Calculated properties

Be11 Li1 Nb1 O13 (P3m1) was studied in r²SCAN, where its ΔEf equals -2.89 eV atom⁻¹.
Cd1 La2 O9 Ti2 Zn1 (P21/c) was studied in HSE, where its ΔEf equals -2.85 eV atom⁻¹.
Within HSE, caesium orthovanadate (Pnma) is found to have a ΔEf of -2.19 eV atom⁻¹.
Within HSE, Mg2 O9 Sn1 Ta2 (C2/c) is found to have a ΔEf of -2.60 eV atom⁻¹.
Be6 O8 Si1 (Cmc21) was studied in r²SCAN, where its ΔEf equals -2.94 eV atom⁻¹.
Within r2SCAN+rVV10, CdZnHf2N4 (P3m1) is found to have a ΔEf of -1.12 eV atom⁻¹.
Within r²SCAN, cadmium tin diphosphide (Pna21) is found to have a ΔEf of -0.17 eV atom⁻¹. When CdSnP2 (I-42d) is measured, the formation enthalpy is -89.8 kJ/mol.
Within r²SCAN, Al5 As2 Bi1 Ga4 Sb6 (P1) is found to have a ΔEf of -0.27 eV atom⁻¹.